HSE06 gives WMoSiGe$_{3}$ (Cm, #8) (+1% axial strain along [100] at fixed cross-section) a DOS within ~0.2 eV of E$_{F}$ of 0.082 states/eV per atom, a strain-induced change in total energy of 2.003 meV atom⁻¹ and a uniaxial stress (+ tensile, − compressive) of 4.378 GPa.